calcium chloride (space group Fm-3m) ((001) biaxial strain, ε∥ = +3%, ε⊥ = 0) was studied in GGA-PBEsol, where its static dielectric constant equals 13. In the lab, unstrained CaCl2 (deformed rutile, Pnnm) shows a static permittivity of 10.5.

ordered Mg0.5Zn0.5O (space group P4/mmm) (-3% [100] uniaxial strain) was studied in GGA-PBEsol, where its static dielectric constant equals 16.

wurtzite lithium iodide (under biaxial strain of +2.4% in the (0001) plane) was studied in GGA-PBE, where its static dielectric constant equals 5. Experimentally, unstrained LiI (Fm-3m) has a static permittivity of 16.85.

γ-Si3N4 (space group Fd-3m) was studied in GGA-PBE, where its static dielectric constant equals 13. In the lab, Si3N4 (amorphous) shows a static permittivity of 7.2 (298 K).

Within GGA-PBE, wurtzite AlN (space group P63mc) is found to have a static dielectric constant of 9. In experiments on it, the static permittivity is 8.5 (2H).

Within GGA-PBE, zircon-type scandium phosphate (space group I4_1/amd) ((001) biaxial strain, ε∥ = +2%, ε⊥ = 0) is found to have a static dielectric constant of 14.

Within GGA-PBEsol, ordered CdSe0.25S0.75 (space group P-43m) (remark: doubtful) is found to have a static dielectric constant of 10.

KAgBr2 (space group P-3m1) (+1.5% biaxial strain in the (0001) plane) was studied in GGA-PBEsol, where its static dielectric constant equals 9.